Computed values

- HfO2 (amorphous, 6.7 surface OH per nm²), surface Hf atom (bonded to 6 O, and to N of the adsorbate; 3.2 Å below the adsorbate-free surface's top heavy atom) beside intact adsorbed NMe3, θ = 0.84 nm⁻²: r2SCAN ΔSCF on r2SCAN+rVV10 geometries (remark: its lab check passed, but had no case like this; one small patch, and a learned potential made the glass; less sure for a transition metal in a compound) Hf 4f7/2 CLS relative to the substrate component 0.25 eV, initial-state Hf 4f7/2 chemical shift referenced to the substrate signal 0.20 eV, final-state component of the Hf 4f7/2 CLS (referenced to the substrate line) 0.05 eV